DFT results

Compound  Space group  System  Method  Result
Mg4MnTaN6  C2, no. 5  (10-1) facet  DFT (r2SCAN)  surface energy 1.14 J/m2
HgZn4Ga16Ge3As24  P2, no. 3  (100) facet  DFT (r2SCAN)  surface energy 0.68 J/m2
WNiBe  Imma, no. 74  (013) facet, spin polarisation off  DFT (r2SCAN)  work function 4.51 eV
TiSi2-type titanium digermanide  -  (311) facet  DFT-PBEsol  surface energy 1.51 J/m2
Ir2Mo3O12  P2_13, no. 198  -  r2SCAN+U  formation energy -1.56 eV/atom
Li4Ta3Mo4Re3N16  Amm2, no. 38  -  DFT-PBEsol  bulk modulus 259 GPa
Zn23GaCr7TaN32  Cm, no. 8  -  DFT (r2SCAN)  density 5.84 g/cm³; energy above competing phases 8 meV/atom; cohesive energy 3.79 eV/atom
W4NiIr3  Amm2, no. 38  -  DFT (r2SCAN)  calculated band gap 0.00 eV